Relaxed structures from a DFT study of these cases:
- HfCl4 adsorbed on a full inhibitor layer of acetic acid (bound by AcOH + OH* → C2H3O2* + H2O; 4.5 per nm²) on hydroxylated monoclinic ZrO2(-111), with 4.5 bridging OH per nm²
- HfCl4 adsorbed on a full inhibitor layer of acetic acid (bound by AcOH + OH* → C2H3O2* + H2O; 4.5 per nm²), less one molecule per cell, on hydroxylated monoclinic ZrO2(-111), with 4.5 bridging OH per nm²
- the reaction [C2H3O2]* + HfCl4 → Cl* + [C2H3O2]HfCl3* at a full inhibitor layer of acetic acid (bound by AcOH + OH* → C2H3O2* + H2O; 4.5 per nm²), less one molecule per cell, on hydroxylated monoclinic ZrO2(-111), with 4.5 bridging OH per nm²
- the reaction O-H* + HfCl4 → O-HfCl3* + HCl at a full inhibitor layer of acetic acid (bound by AcOH + OH* → C2H3O2* + H2O; 4.5 per nm²), less one molecule per cell, on hydroxylated monoclinic ZrO2(-111), with 4.5 bridging OH per nm²

They can include metastable forms and reference structures, such as a clean host or a free molecule. Learned potentials proposed many of the starting structures, and made any amorphous part.

A slab (C10Cl3H21HfO83Zr36), relaxed in r2SCAN+rVV10 with the first 45 atoms held:
154
Lattice="11.9703 0 0 -4.9808 11.1149 0 0 0 27.5" pbc="T T F"
H 0.136 2.003 6.001
H 6.455 5.707 6.001
H 0.808 9.414 6
H 7.439 2.711 6.131
H 1.79 6.416 6.131
H -3.862 10.115 6.135
O -0.314 2.757 6.399
O 6.005 6.461 6.4
O 0.357 10.167 6.4
O 7.946 3.331 6.665
O 2.297 7.037 6.664
O -3.355 10.739 6.665
O 10.665 0.424 7.316
O 5.014 4.129 7.315
O -0.636 7.834 7.316
O 4.149 0.677 7.63
O 8.146 0.699 7.563
Zr 9.684 2.355 7.648
O -1.501 4.382 7.631
O 2.496 4.404 7.561
Zr 4.033 6.059 7.648
O -3.155 8.109 7.562
O 4.819 8.087 7.63
Zr -1.617 9.764 7.647
Zr 3.741 2.632 8.046
Zr -1.91 6.337 8.046
Zr 4.411 10.042 8.046
Zr 6.226 0.108 8.101
Zr 0.575 3.813 8.1
Zr 6.894 7.518 8.101
O 1.751 2.014 8.175
O 8.07 5.719 8.178
O 2.42 9.424 8.178
Zr 0.501 0.4 8.405
Zr 6.821 4.106 8.405
Zr 1.17 7.811 8.405
O 5.89 2.14 8.743
O 0.24 5.845 8.743
O 6.559 9.55 8.743
O -0.659 2.231 9.026
O 5.661 5.936 9.027
O 0.01 9.641 9.027
O 8.57 3.07 9.241
O 2.919 6.775 9.241
O -2.731 10.48 9.241
O 3.793 2.99 9.991
O -1.84 6.728 9.982
O 4.461 10.422 9.989
O 6.686 0.181 10.327
O 1.025 3.898 10.32
O 7.341 7.609 10.311
O 0.244 0.323 10.536
O 6.558 4.008 10.539
O 0.918 7.726 10.552
Zr 5.553 2.031 10.856
Zr -0.101 5.751 10.884
Zr 6.208 9.454 10.873
O -1.408 4.17 11.038
O 4.257 0.466 11.073
Zr -0.275 2.334 11.148
Zr 6.042 6.049 11.127
O 4.913 7.872 11.064
Zr 8.623 3.538 11.236
Zr 0.416 9.741 11.175
Zr -2.677 10.954 11.246
Zr 2.964 7.233 11.284
O 9.742 1.735 11.412
O 4.086 5.432 11.373
O -1.543 9.151 11.416
Zr 8.456 0.135 11.607
Zr 2.778 3.886 11.578
Zr -2.851 7.578 11.567
O 8.11 5.577 11.809
O 1.796 1.867 11.865
O 2.487 9.249 11.907
O 7.306 1.982 12.108
O 1.643 5.694 12.122
O -3.987 9.412 12.067
O 4.565 2.953 12.456
O -1.128 6.618 12.47
O 5.211 10.342 12.455
O -0.217 2.815 13.182
O 6.064 6.405 13.173
O 0.486 10.173 13.2
O 8.938 3.665 13.433
O -2.347 11.065 13.441
O 3.306 7.294 13.489
O 8.096 0.024 13.724
O 2.44 3.753 13.657
O -3.19 7.476 13.658
Zr 7.767 5.471 13.907
Zr 1.529 1.764 13.961
Zr 2.238 9.094 14.036
O 0.236 0.215 14.166
Zr 7.694 2.016 14.288
O 0.865 7.574 14.267
Zr -3.633 9.472 14.285
Zr 4.546 3.298 14.42
O 6.596 3.842 14.417
Zr 2.031 5.714 14.441
Zr -1.114 7.066 14.479
O 6.422 8.825 14.515
Zr 5.238 10.714 14.498
O 5.747 1.452 14.635
O 0.005 5.187 14.635
Zr -1.344 3.595 14.684
Zr -0.638 11.016 14.693
O 9.784 1.649 14.819
Zr 5.054 7.28 14.802
O 4.141 5.256 14.884
O -1.596 9.078 14.92
O 3.262 1.751 15.116
O 9.47 5.468 15.148
O 3.992 9.132 15.098
O 7.064 6.332 15.719
O 0.493 2.715 15.795
O 1.184 9.956 15.766
O 2.485 6.934 16.227
O 1.948 4.337 16.333
O -3.831 10.03 16.375
O 7.834 1.919 16.516
C 1.255 3.366 16.642
O 6.007 10.705 16.579
O 9.29 3.589 16.747
O 4.582 7.1 16.93
C 0.691 10.262 16.915
O -0.381 10.908 16.931
Hf 8.376 5.722 17.006
C 3.365 6.872 17.149
C 7.141 10.428 17.057
C 8.684 2.518 17.196
Cl -1.138 6.754 17.217
H 1.822 1.89 18.027
C 1.276 2.837 18.036
H 2.465 9.812 17.987
C 1.387 9.816 18.147
Cl 6.78 4.352 18.201
H 9.866 1.206 18.284
H 1.064 8.789 18.341
H 0.257 2.631 18.366
C 9.105 1.963 18.509
C 2.946 6.518 18.54
C -4.651 10.566 18.54
H 1.868 6.393 18.603
H 1.769 3.534 18.707
Cl 8.044 7.37 18.685
H 3.455 5.589 18.806
H -3.607 10.463 18.822
H -0.078 0.402 18.879
H 8.267 1.469 18.993
H 6.747 9.771 19.021
H 1.105 10.437 18.994
H 9.525 2.731 19.152
H 3.297 7.279 19.238

A slab (C10H22O83Zr36), relaxed in r2SCAN+rVV10 with the first 45 atoms held:
151
Lattice="11.9703 0 0 -4.9808 11.1149 0 0 0 27.5" pbc="T T F"
H 0.136 2.003 6.001
H 6.455 5.707 6.001
H 0.808 9.414 6
H 7.439 2.711 6.131
H 1.79 6.416 6.131
H -3.862 10.115 6.135
O -0.314 2.757 6.399
O 6.005 6.461 6.4
O 0.357 10.167 6.4
O 7.946 3.331 6.665
O 2.297 7.037 6.664
O -3.355 10.739 6.665
O 10.665 0.424 7.316
O 5.014 4.129 7.315
O -0.636 7.834 7.316
O 4.149 0.677 7.63
O 8.146 0.699 7.563
Zr 9.684 2.355 7.648
O -1.501 4.382 7.631
O 2.496 4.404 7.561
Zr 4.033 6.059 7.648
O -3.155 8.109 7.562
O 4.819 8.087 7.63
Zr -1.617 9.764 7.647
Zr 3.741 2.632 8.046
Zr -1.91 6.337 8.046
Zr 4.411 10.042 8.046
Zr 6.226 0.108 8.101
Zr 0.575 3.813 8.1
Zr 6.894 7.518 8.101
O 1.751 2.014 8.175
O 8.07 5.719 8.178
O 2.42 9.424 8.178
Zr 0.501 0.4 8.405
Zr 6.821 4.106 8.405
Zr 1.17 7.811 8.405
O 5.89 2.14 8.743
O 0.24 5.845 8.743
O 6.559 9.55 8.743
O -0.659 2.231 9.026
O 5.661 5.936 9.027
O 0.01 9.641 9.027
O 8.57 3.07 9.241
O 2.919 6.775 9.241
O -2.731 10.48 9.241
O 3.8 2.999 9.987
O -1.846 6.723 9.98
O 4.458 10.425 9.987
O 6.685 0.186 10.328
O 1.028 3.896 10.312
O 7.34 7.598 10.309
O 0.243 0.322 10.537
O 6.566 4.014 10.544
O 0.917 7.724 10.546
Zr 5.559 2.03 10.852
Zr -0.088 5.741 10.858
Zr 6.201 9.455 10.872
O -1.404 4.175 11.043
O 4.257 0.46 11.059
O 4.912 7.871 11.062
Zr -0.277 2.335 11.157
Zr 6.054 6.04 11.157
Zr 0.408 9.741 11.167
Zr -2.678 10.947 11.243
Zr 8.621 3.554 11.255
Zr 2.968 7.232 11.275
O 9.74 1.745 11.416
O 4.093 5.429 11.396
O -1.547 9.141 11.417
Zr 8.452 0.152 11.606
Zr 2.78 3.881 11.572
Zr -2.878 7.572 11.554
O 1.81 1.859 11.851
O 8.127 5.575 11.861
O 2.478 9.253 11.895
O 7.307 1.995 12.114
O 1.641 5.69 12.112
O -3.992 9.409 12.061
O 4.553 2.921 12.447
O -1.115 6.631 12.436
O 5.204 10.352 12.447
O -0.194 2.815 13.179
O 6.107 6.453 13.168
O 0.474 10.188 13.203
O -2.336 11.037 13.445
O 8.945 3.67 13.467
O 3.298 7.298 13.472
O 8.075 0.032 13.712
O 2.456 3.755 13.654
O -3.19 7.491 13.653
Zr 1.537 1.755 13.943
Zr 7.825 5.481 14.017
Zr 2.239 9.109 14.012
O 0.249 0.208 14.181
Zr 7.714 2.051 14.301
O 6.563 3.871 14.326
O 0.881 7.591 14.269
Zr -3.632 9.468 14.294
Zr 4.555 3.298 14.399
Zr 2.058 5.717 14.434
Zr -1.113 7.043 14.378
O 6.414 8.851 14.494
Zr 5.231 10.73 14.48
O 5.769 1.465 14.713
Zr -1.313 3.642 14.72
O 0.07 5.222 14.692
Zr -0.634 11.007 14.704
O 9.758 1.625 14.794
Zr 5.046 7.303 14.755
O 4.135 5.26 14.896
O -1.59 9.055 14.985
O 3.275 1.734 15.107
O -2.36 5.5 15.088
O 3.977 9.149 15.097
O 0.586 2.693 15.731
O 6.827 6.388 15.671
O 1.198 9.964 15.771
O 2.447 6.932 16.262
O 7.956 2.655 16.432
O 1.995 4.301 16.4
O -3.871 9.937 16.412
H 6.695 5.942 16.511
C 1.357 3.267 16.617
O 5.981 10.678 16.599
O 10.043 3.36 16.828
O 4.554 7.108 16.942
C 0.781 10.347 16.921
O -0.317 10.944 16.983
C 7.079 10.301 17.08
C 8.955 2.84 17.19
C 3.335 6.9 17.169
H 2.038 1.644 17.756
H 2.66 9.965 17.846
C 1.452 2.552 17.926
C 1.61 10.051 18.125
H 0.454 2.253 18.247
H 1.282 9.088 18.527
H 9.178 1.339 18.638
C 8.842 2.38 18.616
C 2.918 6.587 18.576
C 7.202 10.223 18.577
H 1.944 3.164 18.678
H 1.836 6.621 18.682
H 3.258 5.573 18.795
H 6.928 9.205 18.871
H -3.741 10.397 18.891
H 1.457 10.81 18.888
H 7.809 2.413 18.956
H 6.516 10.915 19.061
H 9.49 2.964 19.266
H 3.407 7.261 19.278

A slab (C10Cl4H22HfO83Zr36), relaxed in r2SCAN+rVV10 with the first 45 atoms held:
156
Lattice="11.9703 0 0 -4.9808 11.1149 0 0 0 27.5" pbc="T T F"
H 0.136 2.003 6.001
H 6.455 5.707 6.001
H 0.808 9.414 6
H 7.439 2.711 6.131
H 1.79 6.416 6.131
H -3.862 10.115 6.135
O -0.314 2.757 6.399
O 6.005 6.461 6.4
O 0.357 10.167 6.4
O 7.946 3.331 6.665
O 2.297 7.037 6.664
O -3.355 10.739 6.665
O 10.665 0.424 7.316
O 5.014 4.129 7.315
O -0.636 7.834 7.316
O 4.149 0.677 7.63
O 8.146 0.699 7.563
Zr 9.684 2.355 7.648
O -1.501 4.382 7.631
O 2.496 4.404 7.561
Zr 4.033 6.059 7.648
O -3.155 8.109 7.562
O 4.819 8.087 7.63
Zr -1.617 9.764 7.647
Zr 3.741 2.632 8.046
Zr -1.91 6.337 8.046
Zr 4.411 10.042 8.046
Zr 6.226 0.108 8.101
Zr 0.575 3.813 8.1
Zr 6.894 7.518 8.101
O 1.751 2.014 8.175
O 8.07 5.719 8.178
O 2.42 9.424 8.178
Zr 0.501 0.4 8.405
Zr 6.821 4.106 8.405
Zr 1.17 7.811 8.405
O 5.89 2.14 8.743
O 0.24 5.845 8.743
O 6.559 9.55 8.743
O -0.659 2.231 9.026
O 5.661 5.936 9.027
O 0.01 9.641 9.027
O 8.57 3.07 9.241
O 2.919 6.775 9.241
O -2.731 10.48 9.241
O 3.797 2.993 9.978
O -1.851 6.728 9.984
O 4.458 10.415 9.99
O 6.677 0.178 10.322
O 1.022 3.885 10.314
O 7.347 7.608 10.318
O 0.246 0.312 10.539
O 6.569 4.018 10.543
O 0.914 7.737 10.542
Zr 5.558 2.032 10.845
Zr -0.102 5.748 10.872
Zr 6.208 9.45 10.872
O -1.403 4.168 11.049
O 4.258 0.455 11.09
O 4.908 7.882 11.05
Zr -0.277 2.325 11.151
Zr 6.055 6.05 11.151
Zr 0.404 9.743 11.178
Zr 8.621 3.55 11.253
Zr 2.961 7.246 11.272
Zr -2.674 10.93 11.252
O 9.736 1.735 11.394
O 4.091 5.441 11.388
O -1.546 9.14 11.414
Zr 2.777 3.895 11.549
Zr 8.448 0.15 11.6
Zr -2.858 7.564 11.585
O 1.823 1.832 11.864
O 8.133 5.583 11.864
O 2.448 9.271 11.911
O 7.301 1.975 12.097
O 1.642 5.71 12.085
O -3.993 9.407 12.097
O 4.547 2.934 12.41
O -1.115 6.625 12.45
O 5.214 10.36 12.457
O 6.101 6.483 13.149
O -0.208 2.745 13.173
O 0.424 10.16 13.27
O 8.947 3.614 13.427
O 3.282 7.32 13.451
O -2.307 10.969 13.525
O 2.441 3.787 13.607
O 8.059 0.034 13.705
O -3.118 7.532 13.704
Zr 1.536 1.765 13.939
Zr 7.797 5.464 13.997
Zr 2.209 9.11 14.025
O 6.553 3.858 14.182
O 0.269 0.197 14.252
Zr 7.724 2.051 14.286
Zr 4.554 3.364 14.345
O 0.852 7.583 14.265
Zr -3.674 9.464 14.33
Zr 2.045 5.732 14.411
Zr -1.1 6.947 14.466
O 6.415 8.857 14.52
Zr 5.225 10.725 14.478
O 0.054 5.159 14.559
O 5.768 1.492 14.742
Zr -1.338 3.597 14.702
Zr 4.389 0.002 14.761
O 9.745 1.6 14.815
Zr 5.024 7.287 14.764
O 4.127 5.291 14.851
O 3.306 1.825 14.978
O -2.397 5.419 15.023
O 3.974 9.163 15.084
O -1.694 9.008 15.382
O 6.769 6.308 15.603
O 0.598 2.711 15.732
O 1.138 10.026 15.824
O 2.516 7.007 16.167
O 7.94 2.857 16.329
O 1.962 4.376 16.328
H 7.157 6.556 16.461
C 1.227 3.426 16.625
O -3.849 9.869 16.59
O 6.018 10.649 16.593
O 10.052 3.411 16.802
O 4.579 7.164 16.945
C 8.869 3.146 17.148
C 3.352 6.98 17.136
C 1.263 9.739 17.088
Cl -0.647 6.706 17.159
H 3.394 9.705 17.214
C 7.065 10.346 17.191
Cl 3.595 0.287 17.291
Hf -1.832 8.88 17.469
H 7.609 0.09 17.705
O 0.342 9.232 17.738
C 2.541 10.114 17.758
Cl 8.32 7.295 18.006
C 1.03 3.049 18.057
H 0.214 2.341 18.161
H 1.958 2.6 18.422
C 2.839 6.719 18.512
C 8.544 3.207 18.608
H 0.832 3.947 18.642
H 2.737 5.635 18.608
H 1.846 7.15 18.638
C 7.134 10.534 18.669
H 7.522 2.89 18.802
H 2.537 9.796 18.797
H 8.682 4.238 18.943
H -3.932 11.079 18.943
H 6.245 11.054 19.017
H 7.208 9.555 19.146
H 9.25 2.589 19.164
H 3.538 7.076 19.265
Cl -1.802 9.321 19.836
